Computed values

We ran PBE+D4 on a (111)-oriented fluorite-type SrCl$_2$ surface (4.0 Å film) and found that its valence band maximum below the vacuum level is 7.22 eV.
We ran r2SCAN+rVV10 on a nanosheet of Sb$_2$STe$_2$ (R3m, no. 160) (1 layer) (remark: doubtful) and found that its valence band maximum below the vacuum level is 4.97 eV.
When a nanosheet of MoSe$_2$ is calculated with PBE, the valence band maximum below the vacuum level is 5.33 eV.
We ran PBEsol on a (11$\bar{2}$0)-oriented AlBN$_2$ surface (R3m, no. 160) (7.1 Å film) and found that its valence band maximum below the vacuum level is 4.86 eV.
When a (100)-oriented Hg$_2$ZnSeTe$_2$ surface (Imm2, no. 44) (4.4 Å film) is calculated with PBEsol, the valence band maximum below the vacuum level is 5.11 eV.
We ran PBEsol on a (11$\bar{2}$0)-oriented InGaNAs surface (P3m1, no. 156) (7.5 Å film) and found that its valence band maximum below the vacuum level is 5.09 eV.
When a sheet of Sb2S3 (R-3m) (1 layer) is calculated with r2SCAN+D3(BJ), the valence band maximum below the vacuum level is 5.95 eV.
We ran SCAN on a (001)-oriented B-Ta$_2$O$_5$ surface (5.4 Å film) and found that its valence band maximum below the vacuum level is 7.84 eV.
When the (0001) surface plane of hexagonal diamond (C) (14.6 Å film, hydrogen-capped) is calculated with HSE06@PBE, the valence band maximum below the vacuum level is 3.68 eV.
When a (010)-oriented GaAlSb$_2$ surface (Pmc2$_1$, no. 26) (22.5 Å film) is calculated with r2SCAN, the valence band maximum below the vacuum level is 4.79 eV.
When a nanosheet of BP (P6$_3$/mmc, no. 194) (3 layers) is calculated with r2SCAN+rVV10, the valence band maximum below the vacuum level is 5.32 eV.
We ran PBE on a (010)-oriented double perovskite MgLa$_2$TiO$_6$ surface (11.1 Å film) and found that its valence band maximum below the vacuum level is 5.74 eV.
When a (11$\bar{2}$0)-oriented ScCu$_2$GaO$_4$ surface (P$\bar{3}$m1, no. 164) (7.7 Å film) is calculated with LDA, the valence band maximum below the vacuum level is 4.75 eV.
We ran LDA on a nanosheet of InGaSe$_2$ (Pm, no. 6) (1 layer) and found that its valence band maximum below the vacuum level is 6.15 eV.
We ran PBE on a (100)-oriented α-cristobalite-like CO$_2$ surface (4.1 Å film) and found that its valence band maximum below the vacuum level is 8.08 eV.
We ran HSE06@PBE on the (010) surface plane of cotunnite (PbCl$_2$) (4.5 Å film) and found that its valence band maximum below the vacuum level is 7.93 eV.
When the (010) surface of Hg3Zn2SeTe4 (Cm) (4.5 Å film) is calculated with PBE, the valence band maximum below the vacuum level is 5.26 eV.
We ran PBE on a (110)-oriented film of AlP (about 10 Å thick, with As for the outermost P) and found that its valence band maximum below the vacuum level is 5.53 eV.
We ran HSE06@PBE on a (11-20) film of ZnSiCS (about 8 Å thick (on the ordered crystal's own axes), with Te for the outermost S) and found that its valence band maximum below the vacuum level is 5.00 eV.
When a (0001)-oriented Si$_3$As$_3$N surface (P6$_3$/m, no. 176) (9.6 Å film) is calculated with PBEsol+D3(BJ), the valence band maximum below the vacuum level is 5.15 eV.
We ran PBE on a (0001)-oriented α-Ga$_2$O$_3$ surface (R$\bar{3}$c, no. 167) (9.0 Å film) and found that its valence band maximum below the vacuum level is 7.01 eV.
When a (100) film of Al2O3 (about 12 Å thick, with In for the outermost Al) is calculated with RPBE, the valence band maximum below the vacuum level is 6.34 eV.
We ran PBE+D3(BJ) on a sheet of H2P2ZrO6 (P-3m1) (2 layers) and found that its valence band maximum below the vacuum level is 6.54 eV.
We ran LDA on the (11-20) surface of BeZnO2 (P3m1) (8.9 Å film) and found that its valence band maximum below the vacuum level is 6.23 eV.